{"compound": "4H-zinc sulphide", "space_group": "P6₃mc", "system": "+3% shear strain between [11-20] and [1-100]", "method": "PBEsol", "mean NN distance [Å]": 2.314, "shortest S–neighbor distance in the first coordination shell [Å]": 2.314, "longest S–neighbour distance in the first coordination sphere [Å]": 2.325}
{"compound": "LaIr₂", "space_group": "Fd3̄m", "method": "PBE", "remark": "doubtful: it includes the strain energy of another functional's geometry", "formation energy from the elements [eV/atom]": -0.68}
{"compound": "octalithium stannate", "space_group": "R3̄", "system": "at 9 GPa", "method": "PBEsol", "remark": "doubtful", "harmonic average of the effective mass of holes over crystal directions [m0]": 1.862}
{"compound": "Sn₃TeSe₅", "space_group": "P3m1", "method": "PBE+D3(BJ)", "formation energy from the elements [eV/atom]": -0.32}